compound & symmetry & case & functional & result \\
\hline
orthorhombic CeRuGeSi & Cmcm, no. 63 & - & r2SCAN & net spin moment 0.00 μB per atom \\
orthorhombic ordered GeSb0.5P1.5 & Pnma, no. 62 & temperature: 300, bands: hse06, carriers: holes, doping: 19 & phonons at Γ and the response to a field (r²SCAN) & AMSET input static dielectric constant ε0 10.6; effective polar-mode energy Epo 32 meV \\
CdRh2O4 & Fd-3m & - & Boltzmann equation in r²SCAN & proportion of κL due to wave-like phonon tunnelling at 300 K (Boltzmann equation, r2SCAN) 2 %; avg. lattice thermal conductivity (LTC) at 300 K with the r2SCAN meta-GGA 25.2 W/mK; κL,max/κL,min at 300 K (r2SCAN, BTE) 1.00; lattice contribution to the thermal conductivity along the least conducting axis at 300 K, calculated by solving the BTE with the r²SCAN functional 25.18 W/mK; mean phonon Γ/ω at 300 K (r2SCAN BTE) 0.5 % \\
monoclinic LiAsP2O7 & P21, no. 4 & - & DD-r²SCANH with spin-orbit coupling & calculated band gap 8.30 eV \\